First-principles data

When lanthanum incorporated on the zirconium sublattice complexed with yttrium incorporated on the zirconium sublattice (LaZr–YZr) in ordered Hf0.5Zr0.5O2 (space group Pc) (ordered mixed crystal) is calculated with r2SCAN (remark: the host may rearrange around La_Zr–Y_Zr(+1); the host may rearrange around La_Zr(+1)), the binding energy (energy cost of separating the pair) for (La_Zr-Y_Zr)^• from La_Zr^• + Y_Zr^× is 0.32 eV.
When a zinc interstitial (Zn_i) in smithsonite (ZnCO3) is calculated with HSE06 (remark: further charges may be stable), the (2+/+) thermodynamic transition level above the valence band edge is 3.29 eV, the (2+/+) thermodynamic transition level below the conduction band edge is 2.54 eV, the (+/0) thermodynamic transition level above the valence band edge is 3.83 eV and the (+/0) thermodynamic transition level below the conduction band edge is 1.99 eV.
We ran HSE06 on carbon incorporated on the silicon sublattice complexed with fluorine in an interstitial position (C_Si–F_i) in quartz (SiO2) (space group P3221) (remark: C_Si–F_i can rearrange into a lower defect) and found that its magnetic moment (q = -2) is 1 Bohr magnetons.
When Sn on In's site in Cu2InAlTe4 (space group I-42m) is calculated with r2SCAN+rVV10 with HSE06 band edges, the number of unpaired electrons (q = +1) is 0.00, the number of unpaired electrons (q = 0) is 1 and the number of unpaired electrons (q = -1) is 0.00.
When germanium incorporated on the carbon sublattice (GeC) in Si2CN4 (space group Aea2) (atomic chemical potentials pinned by the products of host decomposition) is calculated with r2SCAN with HSE06 band edges (remark: further charges may be stable), the formation energy ΔE_f with the Fermi level at the center of the bandgap is 3.64 eV.
We ran r2SCAN on FeLa2BaS5(101) (space group I4/mcm) (outermost layer a half-occupied layer of S, subsurface La) and found that its work function Φ is 4.46 eV.
When Co on Zn's site in ZnTe (space group P63mc) (site 2b at 1/3 2/3 0.12) is calculated with r2SCAN+rVV10 with HSE06 band edges (remark: further charges may be stable), the ZPL for capture of a valence-band hole (initial charge state -1) is 1.39 eV, the Franck–Condon shift for hole capture at charge -1 is 0.16 eV, the ⟨ħω⟩ (h⁺ capture, initial q = -1) is 18 meV, the lower limit of the Huang-Rhys parameter for hole capture at q = -1 is 9.0, the classical NMP hole-capture barrier (initial charge state -1) is 2.33 eV and the luminescence band maximum for radiative capture of a hole by the defect with charge -1 is 1.22 eV.
We ran r2SCAN on SnZn5Sc6(001) (space group Cmmm) (outermost layer Zn2Sn, subsurface 3 Sc) and found that its work function Φ is 4.28 eV.
When LaHPo (space group P-6m2) is calculated with r2SCAN with HSE06 band edges, the p-type Fermi-level pinning energy relative to the valence band maximum is 1.39 eV and the n-type doping limit below the CBM is -0.46 eV.
When nitrogen incorporated on the sulfur sublattice (NS) in GeSeS (space group P21/c) (Δμ at the growth limit of lowest defect ΔH_f) is calculated with r2SCAN+rVV10 with HSE06 band edges, the formation energy ΔE_f with the Fermi level at the center of the bandgap is 2.57 eV.
When hydrogen in an interstitial position (H_i) in ordered Mg0.5Hg0.25Cd0.25S (space group I-42m) is calculated with r2SCAN with HSE06 band edges, the number of unpaired electrons (q = +1) is 0.00, the number of unpaired electrons (q = 0) is 1 and the number of unpaired electrons (q = -1) is 0.00.
We ran r2SCAN on the (103) surface of Sr2Cu2CoO2Se2 (space group I4/mmm) (ending in CoO over SrCu, from the bulk band edges) and found that its E_vac − E_VBM is 3.99 eV.
When Ga7AuSr2(112) (space group P4mm) (outermost layer AuGa, subsurface Sr2Ga4) is calculated with r2SCAN, the work function Φ is 3.78 eV.
When samarium incorporated on the zinc sublattice (SmZn) in monoclinic WZnO4 is calculated with HSE06 (remark: further charges may be stable; 4f levels left out), the (+/0) thermodynamic transition level above the valence band edge is 4.01 eV and the (+/0) thermodynamic transition level below the conduction band edge is 0.38 eV.
We ran r2SCAN on PdCr3N(101) (space group P-4m2) (outermost layer CrPdN, subsurface 2 Cr) and found that its work function Φ is 4.35 eV.
When F on S's site in ZnAlAsS (space group R3m) is calculated with r2SCAN with HSE06 band edges, the (+/−) thermodynamic transition level above the valence band edge is 1.64 eV and the (+/−) thermodynamic transition level below the conduction band edge is 0.63 eV.
When lithium incorporated on the zinc sublattice (LiZn) in BeZn3Te4 (space group P-43m) is calculated with r2SCAN+rVV10 with HSE06 band edges, the (0/−) thermodynamic transition level above the valence band edge is 0.10 eV and the (0/−) thermodynamic transition level below the conduction band edge is 2.68 eV.
When the (110) surface of CuAl2O4 (space group Fd-3m) (ending in O over Al) is calculated with r2SCAN, the work function Φ is 6.20 eV.
We ran r2SCAN+rVV10 with HSE06 band edges on sulfur incorporated on the chlorine sublattice (SCl) in AcCl3 (space group P63/m) and found that its (3+/+) thermodynamic transition level above the valence band edge is 0.95 eV, its (3+/+) thermodynamic transition level below the conduction band edge is 5.42 eV, its (+/0) thermodynamic transition level above the valence band edge is 1.73 eV, its (+/0) thermodynamic transition level below the conduction band edge is 4.64 eV, its (0/−) thermodynamic transition level above the valence band edge is 2.55 eV and its (0/−) thermodynamic transition level below the conduction band edge is 3.82 eV.
When nitrogen incorporated on the tellurium sublattice (NTe) in ordered AgIn0.5Al0.5Te2 (space group I-4) is calculated with DD-RSH-CAM, the (0/−) thermodynamic transition level above the valence band edge is 0.05 eV and the (0/−) thermodynamic transition level below the conduction band edge is 1.80 eV.
When SnCdCu2SeS3(010) (space group Cm) (outermost layer CuS, subsurface CuS and, on the other side, outermost layer CdSnSeS, subsurface CuS) is calculated with r2SCAN, the average surface energy of the two slab faces is 0.50 J/m^2 and the tensile surface stress averaged over both faces and all in-plane directions is 0.5 N/m.
When stannite CoCu2SiS4(101) (outermost layer a half-occupied layer of Co, subsurface S) is calculated with r2SCAN, the outward relaxation of surface Co atoms relative to the slab center is -2.03 angstrom.
We ran r2SCAN on the (100) surface of ZrVP (space group Pnma) (ending in P over V) and found that its direction-averaged surface stress (tensile positive) is 1.8 N/m.
When carbon incorporated on the silicon sublattice complexed with carbon incorporated on the silicon sublattice (CSi–CSi) in zinc-blende Si0.5Ge0.5 (space group F-43m) (ordered mixed crystal) is calculated with r2SCAN (remark: C_Si–C_Si can rearrange into a lower defect), the minimum computed energy of the pair at 5.55 Å relative to the pair at its shortest separation (total charge 0) is -0.15 eV.